Simulation summary

Compound	Symmetry	System	Method	Remark	Result
wurtzite aluminium nitride	P6₃mc	C_N–Ti_Al center, S = 1/2 center, net charge +1, symmetry ~C3v	HSE06	-	total spin-up minus spin-down population of the Al atoms 0.03 electrons; total spin-up minus spin-down population of the C atoms 0.61 electrons; total spin-up minus spin-down population of the N atoms 0.15 electrons; total spin-up minus spin-down population of the Ti atoms 0.21 electrons
bixbyite diindium trioxide	-	Mg_In, on In bonded to 6 O at 2.19 Å on average, magnetization 2 μB per cell at charge +1 and 1 μB per cell at charge 0	r2SCAN	the same atoms are lower as another defect; one charge would lose its carrier to a band	mass-weighted displacement ΔQ between charge states +1 and 0 0.66 amu^½ Å; maximum atomic displacement between charge states +1 and 0 0.03 Å
[In(CN)(H₂O)₅]²⁺ dissolved in water	-	octahedral, singlet, ligand bound by 1 C; ligand, in any protonation state: cyanide	ωB97M-V/SMD//B3LYP-D4 with no outer waters	-	In charge in Knizia's intrinsic atomic orbital scheme 1.58 e; IAO fragment charge of the CN ligand -0.50 e; mean IAO partial charge on the H₂O ligands 0.18 e; IAO partial charge of the most positively charged hydrogen atom 0.445 e
rutile TiO2	P42/mnm	Ir on Ti's site, net spin 0 μB at charge -1 and 1 μB at charge -2	HISS + one-dimensional multiphonon theory with HSE06 coupling	depends on the cell's size; from an extrapolated curve; such values missed their lab check badly, and real capture can be far faster	direct nonradiative multiphonon electron capture cross section at room temperature, initial charge state -1 6.3e-16 cm²
titanium disilicide (TiSi₂)	Fddd	Re_Si	r2SCAN	-	net Bader charge of rhenium -0.88 e; magnetic moment on the Re atom 0 Bohr magnetons; Ω_rel 4.0 Å³; minimum Re-Ti distance 2.56 Å; minimum Re-Si distance 2.57 Å
dipalladium silicide (Pd₂Si)	P-62m	Fe₂P prototype, [0001] tensile loading, all other stresses zero	r2SCAN	past the first instability in r2SCAN	bond distance r_Pd–Si (bond with the largest elongation, ε_tensile = 27.5%) 2.730 Å; bond distance r_Pd–Si (bond with the largest elongation, ε_tensile = 30%) 2.762 Å; bond distance r_Pd–Si (bond with the largest elongation, ε_tensile = 32.5%) 2.794 Å; bond distance r_Pd–Si (bond with the largest elongation, ε_tensile = 35%) 2.828 Å; bond distance r_Pd–Si (bond with the largest elongation, ε_tensile = 37.5%) 2.861 Å; bond distance r_Pd–Si (bond with the largest elongation, ε_tensile = 40%) 2.896 Å
amorphous Al₂O₃ on (-201) β-Ga₂O₃	-	O atom (bonded to 1 Al at 1.99 Å and 3 Ga at 2.02 to 2.06 Å; 2.6 Å from the defect's centre; 1.2 Å into the β-Ga2O3 from the interface) at an O vacancy (charge 0; 3.1 Å into the β-Ga2O3 from the interface) in a stack	r2SCAN ΔSCF on HSE06 geometries	atoms' shifts narrowly missed their lab check; one small model of the interface; the glass has partly ordered	core-level O 1s binding-energy shift relative to the mean line inside the β-Ga₂O₃ without the defect -0.04 eV
an extra F atom in amorphous Ru37Ta37N26	-	in one cell, at the most stable site, with nearby atoms Ta 2.16, Ta 2.19, Ta 2.59 Å away, without zero-point energy	PBEsol on rescaled r2SCAN geometries	not checked against measurements; a most stable site has a host atom moved to another place, and a lower one may have been missed; a learned potential made the glass	ΔE_sol per atom from F₂(g) at the lowest-energy site -2.90 eV
HfSiO4	I41/amd	N on O's site next to Si on Hf's site, charge -1, atom: Si with 1 N at 1.71 Å, 4 O at 1.74 to 2.06 Å and 1 Si at 2.61 Å, part of the defect	r2SCAN	-	ground-state partial charge on silicon from Bader analysis 3.14 e; Si Bader charge variation ΔQ with respect to the perfect lattice -0.05 e
NH₂/NH-terminated a-Si₃N₄ (4.3 NH₂ nm⁻², 4.3 NH nm⁻²)	-	etch step (*N)3Si(OH) + H2O(g) → (*N)2Si(OH)2 + *NH (H2O breaking the Si-N back bond, with a neighbouring group of the surface as the proton's relay), at the Si atom initially bonded to one O (1.65 Å) and three N (1.73, 1.78, 1.79 Å), 1.73 Å bond cleaved, 1.16 nm² surface cell	r2SCAN+rVV10	one patch of a glass that a learned potential made; one site of one small amorphous model; the surface is metastable, as it has a lower form	energy of the highest occupied state of the initial slab, referenced to vacuum -4.58 eV; vacuum-referenced lowest unoccupied eigenvalue of the slab prior to the step -0.79 eV
zirconium disilicide (ZrSi₂)	Cmcm	C49 phase (c < a < b setting), uniaxial tension along [010], lateral stresses relaxed	r2SCAN	-	minimum eigenvalue of the acoustic tensor at 17.5% tensile strain 21.5 GPa
Rh(hfac)(CO)₂* → Rh(CF₃C(O)CC(CF₃)O)(CO)₂* + H* step on a rhodium(111) surface precovered with 7.6 oxygen atoms per nm²	-	1.57 nm² cell, hfac: hexafluoroacetylacetonate	harmonic transition-state theory on optB88-vdW//rev-vdW-DF2	the same calculation in rev-vdW-DF2 missed its lab check on clean surfaces' barriers; the layer rearranges into a higher form than its reference, and a lower one may exist; the layer has a lower arrangement that the search missed; the barrier may be too high, as the path starts above the reactants' lowest state; the surface itself rearranges; the search may have missed a lower arrangement of the layer; may be too fast, as any rise to the separated fragments isn't counted	log10(kf/s⁻¹) at 200 °C -13.5; log10(kf/s⁻¹) at 300 °C -9.0; log10(kf/s⁻¹) at 400 °C -5.8
galena (lead monosulfide)	-	Wᵢ	r2SCAN+rVV10	this charge state isn't settled	tungsten Bader net charge at a total defect charge of +6 1.73 e; tungsten Bader net charge at a total defect charge of +5 1.59 e; tungsten Bader net charge at a total defect charge of +4 1.43 e; tungsten Bader net charge at a total defect charge of +3 1.29 e; tungsten Bader net charge at a total defect charge of +1 1.01 e
α-calcium difluoride	-	Pdᵢ	HSE06	a lower state may be missing; this method missed its lab check on levels	full width at half maximum of the emission band at room temperature for hole capture at charge 0 0.81 eV
chd adsorbed on Ir(111) precovered with 3.1 acac per nm²	-	1.61 nm² cell, acac: acetylacetonate, chd: 1,3-cyclohexadiene	r2SCAN+rVV10//rev-vdW-DF2	the same calculation in rev-vdW-DF2 missed its lab check on clean surfaces; the layer has a lower arrangement that the search missed; the search may have missed a lower arrangement of the layer	adsorption energy, with more negative values meaning stronger binding -0.49 eV
amorphous In-Ga-Zn oxide (In:Ga:Zn = 2:1:3)	-	In atom (bonded to 6 O; 3.45 Å from the defect) at an O vacancy holding one H (charge +1; as H on metal; the missing O was bonded to 3 In and 1 Zn; nearest metals In at 2.0 Å, Zn at 2.3 Å, In at 2.4 Å, In at 2.5 Å and Zn at 2.8 Å)	r2SCAN	such values missed their lab check, which had only other elements; a learned potential made the glass	indium-115 quadrupolar coupling C_Q -227 MHz; asymmetry parameter of the nuclear quadrupole interaction 0.47